Compound & Symmetry & Case & expt. & Theory & Remark & Result \\
\hline
ScCsSe2 & R-3m & - & - & SevenNet-l3i5 (machine-learned potential) & - & bulk modulus 37 GPa \\
half-Heusler ScPdSb & F-43m & +0.5% biaxial strain in the (001) plane & - & DFT-LDA & - & energy relative to the unstrained cell 0.542 meV/atom; mean in-plane stress, positive in tension 0.860 GPa \\
Ir2Ru2EuBaGe4 & C222 & - & - & HISS & - & magnetic moment 0.71 μB/atom \\
AlGaHf & Pmma & - & - & DFT (PBEsol) & - & formation energy -0.36 eV/atom \\
TiBaO3 & R-3 & - & TiBaO3 (P4mm): band gap 3.25 eV & hybrid DFT (HSE06) & - & computed band gap 5.25 eV \\
Mg5S3SeTe & R3m & - & - & hybrid DFT (HSE06) & - & computed smallest direct gap 2.170 eV; hole mass (harmonic mean over directions) 0.462 m_e \\
PbIn3 & Pm-3m & - & - & PET-OMat-S (machine-learned potential) & - & formation energy 0.00 eV/atom \\
Au2NbTa & P4/mmm & lattice parameters set to TaNbPd2 values & - & DFT (r2SCAN) & - & resistivity times mean free path, ρλ (along c) 12.00 10⁻¹⁶ Ω m² \\
PbSi4C5 & R3m & - & - & DFT (r2SCAN) & without LO-TO splitting & highest zone-center phonon 944 cm-1 \\
CrP4 & Immm & - & - & PBEsol+DMFT & - & largest lasting moment of a d shell in the paramagnet 1.719 μB; largest instantaneous moment of a d shell 2.413 μB \\
antiperovskite Sc3CSn & - & - & - & DFT (r2SCAN) & - & highest zone-centre vibration of the computed cell 531.2 cm⁻¹; Poisson's ratio (Hill average) 0.179; longitudinal speed of sound in a polycrystal 6.876 km/s; transverse speed of sound in a polycrystal 4.298 km/s; elastic Debye temperature 532.1 K \\
MnTi7Ge4 & C2/m & - & - & DFT-LDA & - & density of states within about 0.4 eV of the Fermi level 0.731 states/eV per atom \\
SrCaNI & P63mc & - & - & hybrid DFT (HSE06) & - & computed smallest direct gap 3.185 eV \\
L1₂-ordered AgPt3 & - & (001)-plane biaxial strain: +1.6% & - & SevenNet-l3i5 (machine-learned potential) & - & lowest optical phonon at the zone centre (negative if imaginary) 92.13 cm⁻¹ \\
SnPt2Ca2 & Immm & - & - & DFT (r2SCAN) & - & formation energy -1.00 eV/atom \\
In2ZrY2 & Immm & - & - & LAK & - & density of states within about 0.2 eV of the Fermi level 1.031 states/eV per atom \\